At the HSE06 level, rhombohedral Mo4V (space group #166) shows a theoretical energy band gap of 0.0 eV.

According to r2SCAN, orthorhombic AuAgY2Ca2Te6 (space group #38) (under biaxial strain of +1% in the (001) plane) has a strain energy E_s of 1.349 meV per atom and an average in-plane stress (tensile positive) of 0.717 GPa.

At the PBEsol+DMFT level, L10 FeNi (space group #123) (uniaxial ε_[100] = +3%, ε_⊥ = 0) shows a largest long-lived d-shell local moment in the paramagnetic state of 2.337 Bohr magnetons and a largest instantaneous d-shell magnetic moment of 2.642 Bohr magnetons.

According to PBEsol, orthorhombic Sn2CaO5 (space group #63) has an E_form of -2.0 eV per atom.

At the PBEsol level, hexagonal AuCuBa2 (space group #194) shows a V/N of 36 Å³ per atom.

At the vdW-DF-cx level, CaMgVI6 (space group P312) (+2% biaxial strain in the (0001) plane) shows a net spin moment of 0.3 μ_B/atom.

At the PBEsol level, monoclinic Al2In2N3As (space group #8) shows a lowest optical phonon frequency at Γ (imaginary shown as negative) of 77.97 cm⁻¹.

According to r2SCAN, tetragonal Pd4Se (space group #114) (under biaxial strain of -1% in the (001) plane) has a lowest optical phonon frequency at Γ (imaginary shown as negative) of 66.53 cm⁻¹.

According to MACE-MPA-0 (machine-learned potential), tetragonal silver zinc phosphate (space group #82) has a lowest optical phonon frequency at Γ (imaginary shown as negative) of 56.16 cm⁻¹.

According to PBEsol, cubic ZrLuF6 (space group #225) has a bulk modulus B of 87 GPa.

At the PBEsol level, orthorhombic AlGa5N6 (space group #65) (under biaxial strain of +2% in the (001) plane) (remark: without LO-TO splitting) shows a highest-frequency Γ mode without LO–TO splitting of 619 cm⁻¹.

According to PBEsol, monoclinic VHfSi2O7 (space group #5) (4.5 GPa) has a lowest optical phonon frequency at Γ (imaginary shown as negative) of 110.8 cm⁻¹.

At the r2SCAN level, orthorhombic Cu2Au3 (space group #71) shows a V/N of 15 Å³ per atom.

According to r2SCAN, monoclinic CrV3Zr4Ge4 (space group #12) (remark: without LO-TO splitting) has a highest-frequency Γ mode without LO–TO splitting of 310 cm⁻¹.

According to PBEsol, cubic Cs3SeO4H (space group #215) (remark: without LO-TO splitting) has a highest-frequency Γ mode without LO–TO splitting of 814 cm⁻¹.

At the BLYP level, cubic Co6SiGe (space group #225) (remark: doubtful: it includes the strain energy of another functional's geometry) shows an E_form of 0.0 eV per atom.

According to r2SCAN+D3(BJ)-ATM, Ba2La2O2SeS2 (space group C2/m) (remark: doubtful: it includes the strain energy of another functional's geometry) has an E_form of -2.9 eV per atom.

At the r2SCAN+rVV10 level, monoclinic In2SrI4 (space group #12) (under biaxial strain of -2.4% in the (010) plane) shows a strain energy E_s of 3.257 meV per atom and an average in-plane stress (tensile positive) of -0.542 GPa.

At the r2SCAN level, Pb3CdSnS5 (space group R3m) (-1% uniaxial strain along [0001]) (remark: without LO-TO splitting) shows a highest-frequency Γ mode without LO–TO splitting of 247 cm⁻¹.

At the CHGNet 0.3.0 (machine-learned potential) level, orthorhombic GaTiSi (space group #63) (uniaxial ε_[010] = +1.6%, ε_⊥ = 0) shows a lowest optical phonon frequency at Γ (imaginary shown as negative) of 79.93 cm⁻¹.

According to HSEsol, tetragonal AlInCuLiTe4 (space group #82) has a theoretical smallest direct gap of 2.028 eV.

According to Stillinger-Weber (force field), trigonal Zn7HgS6Te2 (space group #156) has a C44 of 25.70 GPa, a ν_H of 0.346, a longitudinal sound velocity v_l (polycrystalline) of 5.411 km s⁻¹, a polycrystalline transverse sound velocity of 2.622 km s⁻¹ and a Debye temperature derived from elastic moduli of 309.6 K.

According to PBEsol, monoclinic Bi2Sr2O2S3 (space group #12) has a static dielectric constant ε_0 of 38.

At the PBEsol level, trigonal GaKPH (space group #156) (remark: without LO-TO splitting) shows a highest-frequency Γ mode without LO–TO splitting of 1574 cm⁻¹.